Simulation summary

When the reaction RuEt(CO)2* + H2 → RuH(CO)2* + C2H6 on methylated amorphous SiO2 (a model of SiOCH), with 2.8 Si-CH3 and 1.4 OH per nm², carrying the product of O-H* + RuCpEt(CO)2 → O-RuEt(CO)2* + CpH (1.45 nm² cell) is calculated with optB88-vdW//r2SCAN+rVV10 (remark: not checked against measurements; one patch of a glass that a learned potential made; the slab may have a lower form), the transition-state energy (relative to the separated reactants) is 0.13 eV, the reaction energy (from the separated reactants to the adsorbed products) is -0.82 eV, the reaction energy (from the separated reactants to the separated products) is -0.54 eV and the desorption energy of the gaseous product is 0.28 eV.

When the reaction [C2H3O2]* + Hf(NEtMe)4 → NEtMe* + [C2H3O2]Hf(NEtMe)3* (Hf(NEtMe)4 = tetrakis(ethylmethylamido)hafnium) at a full inhibitor layer of acetic acid (bound by AcOH → C2H3O2* + ½ H2; 7.6 per nm²), less one molecule per cell, on clean ruthenium (0001) surface (1.57 nm² cell) is calculated with r2SCAN+rVV10 (remark: not checked against measurements; from a constrained structure, not a true saddle), the transition-state energy (relative to the separated reactants) is 2.08 eV and the activation barrier (from the adsorbed state) is 2.83 eV.